First-principles data

hydroxylated wurtzite ZnO(0001) (5.6 bridging OH/nm²), C atom (bonded to O and 2 C) of intact adsorbed hexafluoroacetylacetone (enol), coverage = 0.92/nm2; r²SCAN on r²SCAN+rVV10 geometries (remark: the slab has an unscreened polarization field; a bond of the surface opens); Bader charge on C in the ground state: 0.55 e; Bader charge on C in the core-hole state, including the charge of the hole: -0.47 e; Bader electrons gained by the adsorbate upon core-hole creation (overestimates the charge transfer): 0.25
Al2O3 (amorphous) on MoS2 (monolayer), O atom (bonded to 2 Al at 1.71 to 1.72 Å with an angle of 116°; 0.0 Å from the defect's centre; 1.1 Å into the amorphous Al2O3 from the interface) at an O dangling bond (backed by two Al) (charge -1; 1.1 Å into the amorphous Al2O3 from the interface) in a stack; HSE06 ΔSCF on HSE06+D3(BJ) geometries (remark: atoms' shifts narrowly missed their lab check; one small model of the interface; includes a wider rearrangement of the stack; not converged with the cell's size); O 1s XPS peak shift toward higher binding energy from the average position inside the amorphous Al2O3 before the defect is introduced: -2.18 eV
the aqueous cleavage of the W-O bond of WO2(OH)-OWO2OH (a cluster model of WO3) by acid hydrolysis with H3O⁺, 4 further explicit waters, etchant at 1 mol/L, hydrolysis; LC-ωPBE-D3(BJ)/SMD//B3LYP-D4 (remark: this method missed its lab check; the vibrations don't confirm a saddle; includes the metal's uptake of water; the metal may hold too few waters; forms with a further bridge, which can be much lower, were left out); Gibbs free energy of activation for W–O bond cleavage at 25 °C relative to the separated reactants: 6.9 kJ/mol
Cl-doped α-Ga2O3 (R-3c) with 4.17% of the O sites substituted (2.6×10²¹ cm⁻³), periodically doped with neutral impurities, r2SCAN cell parameters from before doping, excluding SOC; TASK on r²SCAN geometries (remark: not checked against measurements); dopant-induced VB edge shift (host-core reference): -0.028 eV; unfolded spectral weight of the valence band maximum: 93 %; proportion of the VBM wavefunction residing on Cl: 3.1 %; dopant-induced CB edge shift (host-core reference): -0.027 eV; Bloch character retained by the conduction band edge: 97 %; CBM weight on Cl: 1.8 %
acetylacetone (enol) adsorbed on fluorinated anatase TiO2(001), with 4.7 terminal F per nm², intact molecule, surface coverage 0.78 nm^-2; ωB97M-V//r²SCAN+rVV10 (remark: not checked against measurements; the real surface's reconstruction is left out); ΔE_ads (negative means binding): -1.35 eV
Aurivillius-phase SrBi2Ta2O9 (Cmc21), interstitial H; DD-RSH-CAM (remark: a lower state may be missing; a charge may not be stable; this method missed its lab check); (+1/−1) defect level below the bottom of the conduction band: 0.10 eV
WN (Pm-3m), He migration by the interstitial mechanism, under 1 bar of He, as if the solution stayed dilute and no compound formed; PBEsol + harmonic transition-state theory on rescaled r²SCAN geometries and vibrations (remark: not checked against measurements; one saddle of the network is mostly a move of host atoms, with an assumed prefactor; a lower path may have been missed); log10 permeability in atoms/(m·s) at 100 °C: -73.8; log10 permeability in atoms/(m·s) at 400 °C: -33.8; log10 permeability in atoms/(m·s) at 800 °C: -15.2
a bilayer of H-WSTe (S-W-Te from the bottom) on H-WSTe (Te-W-S from the bottom) sliding from AbA BcB to AbA CaC stacking, sites lettered from the bottom, anions in capitals; optB86b-vdW (remark: not checked against measurements; sensitive to the choice of valence shells); binding energy per area between adjacent layers: 25.26 meV Å⁻²; sliding energy barrier: 17.84 meV per unit cell; area-normalized sliding barrier: 1.843 meV Å⁻²; ideal interlayer shear strength: 483 MPa
Zn on Si's site near the interface of amorphous SiO2 on amorphous InGaZnO4, 2.1 Å into the amorphous SiO2 from interface 2, at a site bonded to 4 O; HSE06 (remark: one site in one model; a metastable level; includes a wider rearrangement of the stack; not converged with the cell's size; this method missed its lab check); -1/-2 trap level above the valence band edge of amorphous InGaZnO4: 1.83 eV; (-1/-2) charge transition level below the CBM of amorphous InGaZnO4: 0.79 eV; -1/-2 trap level above the valence band edge of amorphous SiO2: 2.85 eV; (-1/-2) charge transition level below the CBM of amorphous SiO2: 4.62 eV
the reactant complex of the gas-phase abstraction Co(Me-amd)2 + H → Co(CH3NC(CH2)NCH3)(Me-amd) + H2, quintet; Me-amd: N,N'-dimethylacetamidinate; r²SCAN-D4//ωB97X-D3(BJ) (remark: not checked against measurements); H_rel (298 K, separated reactants as zero): -7.0 kJ/mol
polar o-Hf0.5Zr0.5O2 with 12.5% of the cations replaced by Eu and 3.12% of the O sites left vacant as compensation, stress-free, Hf14Zr14Eu4O62 SQS supercell, one configuration; r2SCAN (remark: not checked against measurements); ⟨ε∞⟩: 4.74
Ta5N6 (P63/mcm, No. 193), one extra Bi atom, Ta-site kick-out, with the displaced Ta kept in the cell; r2SCAN; QTAIM atomic charge q(Bi): 1.74 e; μ(Bi): 0 Bohr magnetons; relaxation volume: 20.0 Å3; d_min(Bi-N): 2.19 Å
clean AlN(10-10), reaction Ga(CH3)3(g) → Ga(CH3)2* + CH3* (dissociative adsorption; Ga(CH3)2 goes to the N atom and CH3 to the Al atom) at two top atoms that face each other across a trough (bare Al and bare N), 1.23 nm² cell; RPBE//r²SCAN+rVV10 (remark: r2SCAN+rVV10 missed its lab check on barriers; a higher saddle may lie on the way; the saddle covers only a later part of the step; the saddle covers only part of the step; the saddle may be that of another motion); barrier for the reverse reaction: 0.45 eV
AlN (wurtzite), Be content 4.17% and Ti content 4.17% of cation sites, zero stress, single Al44Be2Ti2N48 SQS, homogeneous polarization switching via the nonpolar h-BN-like phase; r²SCAN+rVV10; average displacement of the anions with respect to the cations: 1.165 Å; effective charge per anion over the polarisation reversal path: -2.97 e
In-Ga-Zn oxide (amorphous, 2:1:3 metal atomic ratio), In atom (with a share of the trapped electrons; neighbours O at 2.23, 2.31 and 2.32 Å; nearest metal Zn at 3.07 Å; 4.09 Å from the defect) at interstitial H (charge -1; as a hydroxyl; nearest metals Zn at 2.3 Å, In at 2.5 Å, Zn at 2.6 Å, In at 2.8 Å and In at 2.8 Å); LAK on r²SCAN geometries (remark: such values missed their lab check, which had only other elements; a learned potential made the glass; it may ionize in a larger cell; metals trap two of the electrons, and in HSE06 such forms are almost never as stable as charge +1); ¹¹⁵In nuclear quadrupole coupling constant (C_Q): 145 MHz; quadrupolar asymmetry: 0.68
Si40O70 model of amorphous SiOₓ with x = 1.75, reaction Si-Si + HBr → Si-Br + H-Si of one molecule with one Si-Si bond, lowest obtained in a survey of bonds of the same type; r²SCAN+rVV10 (remark: barely checked against measurements; the glass is a bond-switching model; probably about 0.2 eV too low, to judge by coupled cluster on molecules); TS energy (relative to the isolated molecule and bare glass): 0.76 eV
TiN(100) surface with one N atom 4.3 Å below it replaced by W, W shifts off the site during geometry optimization; rev-vdW-DF2; perpendicular height of tungsten measured from the outermost atoms of the clean surface: -4.67 Å; W off-centering distance: 0.94 Å; distance between W and the closest N atom: 2.21 Å; distance between W and the closest Ti atom: 2.25 Å; AIM atomic charge q_W: -0.34 e; max. host atom displacement: 0.60 Å
amorphous oxide of In and Ga in the atomic ratio 1:5, Ga atom (bonded to 5 O; 2.77 Å from the defect) at an O vacancy holding one H (charge +1; as H on metal; the missing O was bonded to 1 In and 2 Ga; nearest metals Ga at 1.7 Å, In at 2.2 Å, Ga at 2.8 Å, Ga at 3.0 Å and Ga at 3.3 Å); r2SCAN (remark: such values missed their lab check; a learned potential made the glass; includes a lasting rearrangement of the glass); C_Q (e²qQ/h) of ⁷¹Ga: -25.6 MHz; quadrupolar asymmetry: 0.69
bare Ir(111), band of the W-Cl stretch of Cl bonded to W (one mode per cell) at the reacting site after the step WCl5 → WCl4* + Cl*, 1.0 nm² cell; r²SCAN+rVV10 (remark: the product may have lower forms); average length of the bonds undergoing the stretching vibration: 2.284 Å; bond-parallel Cartesian force constant k∥ between the two bonded atoms: 12.9 eV/Å²
isolated Si atom adsorbed on the clean α-Al2O3(0001) surface; r²SCAN+rVV10; minimum adatom–O distance in the ground-state adsorption geometry: 1.75 Å; adatom height at the lowest-energy site, relative to the outermost atom of the clean surface: 1.55 Å; Bader charge at the preferred adsorption site: 0.30 e; unsigned Hirshfeld spin moment of the adatom in its ground-state adsorption site: 0.00 Bohr magnetons
ordered Mg0.75Cd0.25Te (P-43m, No. 215), cadmium-site antimony, chemically ordered alloy; DD-RSH-CAM; zero-phonon line for hole capture in charge state 0: 1.98 eV; E_rel (h⁺ capture at q = 0): 0.88 eV; mean phonon energy ħω for hole capture at q = 0: 13 meV; lower bound on the Huang–Rhys factor S for hole capture in charge state 0: 65.0; classical barrier for nonradiative hole capture in charge state 0: 0.35 eV; Eem (radiative h⁺ capture, initial charge 0): 1.10 eV
α-Ga2O3 (R-3c), La on Ga's site, neutral, La relaxed off the site; r2SCAN; La off-site displacement Δr: 0.51 Å
unmodified RuAl (110) surface, ordered monolayer of the alcohol C12H26O (R-OH → RO* + ½ H2, R = dodecyl), molecules packed at 5.32 per nm², 2 to a cell; optB88-vdW on rev-vdW-DF2 geometries (remark: this kind of calculation missed its lab check; r2SCAN+rVV10's magnetism here may be an artefact; such changes were mostly too negative; noisy by about 0.05 eV); work function shift ΔΦ on coating: -2.16 eV
NbBr5(a) → NbBr4(a) + Br(a) on Si-terminated NbSi2(10-12) predosed to a coverage of 5.2 I atoms/nm², slab cell with a surface area of 1.53 nm²; harmonic transition-state theory on optB88-vdW//rev-vdW-DF2 (remark: the same calculation in rev-vdW-DF2 missed its lab check on clean surfaces' barriers; an adsorbed state may be short-lived; the saddle has no imaginary mode on a rigid slab; the surface itself rearranges; the layer rearranges into a higher form than its reference, and a lower one may exist; may be too fast, as any rise to the separated fragments isn't counted); log10 kf(200 °C) in s⁻¹: -6.6; log10 kf(300 °C) in s⁻¹: -3.6; log10 kf(400 °C) in s⁻¹: -1.6